DFT results

Within r²SCAN, Fe2PdPt (space group Cmmm) is found to have a reflectivity at 450 nm of 57 %, a reflectivity at 550 nm of 61 %, a reflectivity at 633 nm of 61 % and a reflectivity at 650 nm of 61 %.

Within r2SCAN+rVV10, PdAu2Sb6 (space group P-31m) is found to have a reflectivity at 450 nm of 69 %, a reflectivity at 550 nm of 71 %, a reflectivity at 633 nm of 68 % and a reflectivity at 650 nm of 68 %.

Y2AgHg (space group Fm-3m) was studied in r²SCAN, where its reflectivity at 450 nm equals 37 %, its reflectivity at 550 nm equals 42 %, its reflectivity at 633 nm equals 44 % and its reflectivity at 650 nm equals 44 %.

Within r2SCAN+rVV10, BaAlBi2 (space group Cmcm) is found to have a reflectivity at 450 nm of 50 %, a reflectivity at 550 nm of 49 %, a reflectivity at 633 nm of 48 % and a reflectivity at 650 nm of 48 %.